Simulation summary

compound  symmetry  case  method  remark  E(pair) − E(isolated defects) [eV]
Ir8SiO15  P1  two solute atoms far from each other  r2SCAN meta-GGA  doubtful: it includes the strain energy of another functional's geometry  -0.441
Mg2Zn4S5N  Cm  pair arrangement: intermediate  BEEF-vdW  doubtful: it includes the strain energy of another functional's geometry  -0.182
ZnRu7Si8  I4/mmm  pair in the close arrangement  r2SCAN meta-GGA  doubtful  -0.217
Cd9SnSe8  Cm  middle pair  SOGGA  doubtful: it includes the strain energy of another functional's geometry  -0.578
Ba2Pd4SbS7  P1  two solute atoms far from each other  MACE-MPA-0 (machine-learned potential)  -  -0.959
Ta2Mo2SSe6I  Cm  far pair  HSE03  doubtful: it includes the strain energy of another functional's geometry  0.204
Y8SbB18  C2/c  far pair  PET-OMat-S (machine-learned potential)  -  0.101
SrMo6PS7  P1  pair in the close arrangement  CHGNet 0.3.0 (machine-learned potential)  doubtful: the cells may differ in a second way, such as a distortion that only some of them made, so their differences needn't come from the stated change  -0.302
Sr4CaB3PN5  P4/mmm  close pair  DFT (PBEsol)  doubtful: the cells may differ in a second way, such as a distortion that only some of them made, so their differences needn't come from the stated change  1.814
Nb7AlB6  C2  pair arrangement: intermediate  HSE12  doubtful: it includes the strain energy of another functional's geometry  -0.642
In3Ga6As8Te  Cm  pair arrangement: intermediate  r2SCAN meta-GGA  doubtful  0.247
Ni7AgB4  Amm2  two solute atoms far from each other  HSE06 hybrid DFT  doubtful: it includes the strain energy of another functional's geometry  -0.311